Formula, Space group, System, Theory, Remark, Result
MgBe2S3, Cc, (010) slab, DFT-r2SCAN, "on (010), next to Be and S", r2SCAN activation energy for dissociation of adsorbed H2 1.48 eV; r²SCAN barrier height Eb for dissociative chemisorption of gaseous H2 1.31 eV; DFT-r2SCAN energy of side-by-side H2 dissociation products 1.09 eV; transition-state (TS) energy for H2 splitting at the r2SCAN level 1.31 eV
Ni3Ga3Al, I41/acd, (101) slab, DFT-r2SCAN, "on the Ni3Ga2Al2 side of (101), next to Ni", r2SCAN activation energy for dissociation of adsorbed H2 0.05 eV; transition-state (TS) energy for H2 splitting at the r2SCAN level -0.28 eV
Ni8H7, Fm-3m, (100) slab, DFT-r2SCAN, "on the Ni4H3 side of (100), next to Ni", r2SCAN activation energy for dissociation of adsorbed H2 0.10 eV; transition-state (TS) energy for H2 splitting at the r2SCAN level -0.38 eV; DFT-r2SCAN energy of side-by-side H2 dissociation products -0.69 eV
Ba3SiO5, I4/mcm, (100) slab, DFT-r2SCAN, "on (100), next to Ba and O", r2SCAN activation energy for dissociation of adsorbed H2 0.09 eV; transition-state (TS) energy for H2 splitting at the r2SCAN level -0.04 eV; DFT-r2SCAN energy of side-by-side H2 dissociation products -0.60 eV
Mg8TiHg7, I4/mmm, (111) slab, DFT-r2SCAN, "on (111), next to Ti", r2SCAN activation energy for dissociation of adsorbed H2 0.21 eV; DFT-r2SCAN energy of side-by-side H2 dissociation products -1.28 eV; transition-state (TS) energy for H2 splitting at the r2SCAN level -0.16 eV
Ba4P2S, Pnma, (001) slab, DFT-r2SCAN, "on (001), nearest to Ba and P", r2SCAN activation energy for dissociation of adsorbed H2 0.03 eV; transition-state (TS) energy for H2 splitting at the r2SCAN level -0.04 eV
Sm2Mg2NiCuBi4, R3m, (01-18) surface, DFT-r2SCAN, "on the second side of (01−18), next to Ni", r2SCAN activation energy for dissociation of adsorbed H2 0.03 eV; transition-state (TS) energy for H2 splitting at the r2SCAN level -0.56 eV
NiCuBi, Fm-3m, (111) slab, DFT-r2SCAN, "on the first side of (111), next to Cu and Ni", r2SCAN activation energy for dissociation of adsorbed H2 0.07 eV; transition-state (TS) energy for H2 splitting at the r2SCAN level -0.31 eV; DFT-r2SCAN energy of side-by-side H2 dissociation products -0.37 eV
Ni26Bi15S16, P1, (001) slab, DFT-r2SCAN, "on the NiS2 side of (001), next to Ni", r2SCAN activation energy for dissociation of adsorbed H2 0.04 eV; DFT-r2SCAN energy of side-by-side H2 dissociation products -0.68 eV; transition-state (TS) energy for H2 splitting at the r2SCAN level -0.54 eV
K2SrSnO4, I-4, (100) surface, DFT-r2SCAN, "on (100), next to K, O and Sr", r2SCAN activation energy for dissociation of adsorbed H2 0.09 eV; transition-state (TS) energy for H2 splitting at the r2SCAN level -0.09 eV; DFT-r2SCAN energy of side-by-side H2 dissociation products -0.27 eV
ScHf6TaGe16, Cmm2, (011) slab, DFT-r2SCAN, "on the second side of (011), next to Ta", r2SCAN activation energy for dissociation of adsorbed H2 0.13 eV
FeRuGa6, Cmmm, (021) surface, DFT-r2SCAN, "on (021), next to Ru", r2SCAN activation energy for dissociation of adsorbed H2 0.08 eV; transition-state (TS) energy for H2 splitting at the r2SCAN level -0.73 eV
Ru4Zn2Si3, I4/mmm, (110) slab, DFT-r2SCAN, "on (110), next to Ru", r2SCAN activation energy for dissociation of adsorbed H2 0.04 eV; DFT-r2SCAN energy of side-by-side H2 dissociation products -0.84 eV
Pd8Au7In3, Cmmm, (331) surface, DFT-r2SCAN, "on (331), next to Pd", r2SCAN activation energy for dissociation of adsorbed H2 0.24 eV
Rh4Pd2Pt, R-3m, (0001) slab, DFT-r2SCAN, "on (0001), next to Pd", r2SCAN activation energy for dissociation of adsorbed H2 0.14 eV; transition-state (TS) energy for H2 splitting at the r2SCAN level -0.06 eV; DFT-r2SCAN energy of side-by-side H2 dissociation products -0.76 eV
MgZn2O3, Cmc21, (010) slab, DFT-r2SCAN, "on (010), next to Mg and O", r2SCAN activation energy for dissociation of adsorbed H2 0.20 eV; transition-state (TS) energy for H2 splitting at the r2SCAN level -0.02 eV; DFT-r2SCAN energy of side-by-side H2 dissociation products -0.17 eV
NbCuAu7In, Cm, (113) slab, DFT-r2SCAN, "on the second side of (113), next to Nb", r2SCAN activation energy for dissociation of adsorbed H2 0.31 eV; transition-state (TS) energy for H2 splitting at the r2SCAN level -0.29 eV; DFT-r2SCAN energy of side-by-side H2 dissociation products -0.37 eV
MoGaAl, P3212, (0001) slab, DFT-r2SCAN, "on (0001), next to Mo", r2SCAN activation energy for dissociation of adsorbed H2 0.16 eV; transition-state (TS) energy for H2 splitting at the r2SCAN level -0.31 eV
Ti6NbV7S26, P-3, (0001) slab, DFT-r2SCAN, "on the Nb side of (0001), next to Nb", r2SCAN activation energy for dissociation of adsorbed H2 0.45 eV; DFT-r2SCAN energy of side-by-side H2 dissociation products 0.00 eV
Ni2ZnGa, Fm-3m, (110) slab, DFT-r2SCAN, "on (110), next to Ni", r2SCAN activation energy for dissociation of adsorbed H2 0.02 eV; transition-state (TS) energy for H2 splitting at the r2SCAN level -0.12 eV; DFT-r2SCAN energy of side-by-side H2 dissociation products -0.92 eV
RhTi3Se6, R-3, (0001) slab, DFT-r2SCAN, "on (0001), next to Rh", r2SCAN activation energy for dissociation of adsorbed H2 0.29 eV; DFT-r2SCAN energy of side-by-side H2 dissociation products -0.21 eV; transition-state (TS) energy for H2 splitting at the r2SCAN level -0.08 eV
TiPt2Cd, I4/mmm, (112) slab, DFT-r2SCAN, "on (112), next to Ti", r2SCAN activation energy for dissociation of adsorbed H2 0.28 eV; transition-state (TS) energy for H2 splitting at the r2SCAN level -0.02 eV
Co2ZnGa4Ge, P-1, (111) slab, DFT-r2SCAN, "on the CoGa2 side of (111), next to Co", r2SCAN activation energy for dissociation of adsorbed H2 0.09 eV; DFT-r2SCAN energy of side-by-side H2 dissociation products -0.51 eV
BaLaSiO3N, Pnma, (001) slab, DFT-r2SCAN, "on (001), next to Ba, La and N", r2SCAN activation energy for dissociation of adsorbed H2 0.10 eV; transition-state (TS) energy for H2 splitting at the r2SCAN level -0.05 eV; DFT-r2SCAN energy of side-by-side H2 dissociation products -0.82 eV
Ir5Pd2, R-3m, (0001) slab, DFT-r2SCAN, "on (0001), next to Pd", r2SCAN activation energy for dissociation of adsorbed H2 0.10 eV; transition-state (TS) energy for H2 splitting at the r2SCAN level -0.18 eV; DFT-r2SCAN energy of side-by-side H2 dissociation products -0.84 eV
Rh2SnAs, P21/m, (011) slab, DFT-r2SCAN, "on (011), next to Rh", r2SCAN activation energy for dissociation of adsorbed H2 0.04 eV; DFT-r2SCAN energy of side-by-side H2 dissociation products -0.15 eV; transition-state (TS) energy for H2 splitting at the r2SCAN level -0.09 eV
NbGaSi, Fdd2, (110) slab, DFT-r2SCAN, "on (110), next to Nb", r2SCAN activation energy for dissociation of adsorbed H2 0.25 eV; transition-state (TS) energy for H2 splitting at the r2SCAN level -0.20 eV; DFT-r2SCAN energy of side-by-side H2 dissociation products -0.75 eV
Mg8Hg4Ti8O11, R-3m, (0001) slab, DFT-r2SCAN, "on (0001), next to Hg", r2SCAN activation energy for dissociation of adsorbed H2 1.64 eV; r²SCAN barrier height Eb for dissociative chemisorption of gaseous H2 1.56 eV; DFT-r2SCAN energy of side-by-side H2 dissociation products 0.89 eV; transition-state (TS) energy for H2 splitting at the r2SCAN level 1.56 eV
InNb2MoO6, Amm2, (010) slab, DFT-r2SCAN, "on (010), next to Mo and Nb", r2SCAN activation energy for dissociation of adsorbed H2 0.08 eV; transition-state (TS) energy for H2 splitting at the r2SCAN level -0.15 eV; DFT-r2SCAN energy of side-by-side H2 dissociation products -0.38 eV
FeCoSi2, P21, (100) slab, DFT-r2SCAN, "on (100), next to Co", r2SCAN activation energy for dissociation of adsorbed H2 0.15 eV; transition-state (TS) energy for H2 splitting at the r2SCAN level -0.54 eV; DFT-r2SCAN energy of side-by-side H2 dissociation products -0.61 eV
double perovskite Sr2YTaO6, -, (010) slab, DFT-r2SCAN, "on (010), next to O, Sr and Y", r2SCAN activation energy for dissociation of adsorbed H2 0.03 eV; transition-state (TS) energy for H2 splitting at the r2SCAN level -0.15 eV; DFT-r2SCAN energy of side-by-side H2 dissociation products -0.74 eV
Sc4GeS2, Cmcm, (130) slab, DFT-r2SCAN, "on (130), next to Sc", r2SCAN activation energy for dissociation of adsorbed H2 0.19 eV; DFT-r2SCAN energy of side-by-side H2 dissociation products -0.93 eV; transition-state (TS) energy for H2 splitting at the r2SCAN level -0.05 eV